CdTe, Zn incorporated on the Cd sublattice | r2SCAN+rVV10 | net atomic charge of Zn from Bader analysis, defect charge state 0: 0.63 e